First-principles data

O vacancy with 2 N in place of 2 O beside it near the interface of amorphous Al2O3 on monolayer MoS2, d_int = 1.5 Å (in a-Al2O3, from interface #1); r2SCAN+rVV10 (remark: one site in one model; includes a wider rearrangement of the stack; its depth differs with its charge; the same calculation in HSE06 missed its lab check); transition level above valence band of monolayer MoS2 (+3/+1): 0.23 eV
interstitial H near the interface of amorphous SiO2 on monolayer MoS2, 0.4 Å into the monolayer MoS2 from interface 2, bonded to 1 O at charge +1, bonded to 1 S at charge -1; HSE06+D3(BJ) (remark: one site in one model; a metastable level; this method missed its lab check); transition level above valence band of monolayer MoS2 (0/-1): 1.80 eV; transition level below conduction band of monolayer MoS2 (0/-1): 0.32 eV; transition level above valence band of amorphous SiO2 (0/-1): 4.58 eV; transition level below conduction band of amorphous SiO2 (0/-1): 2.90 eV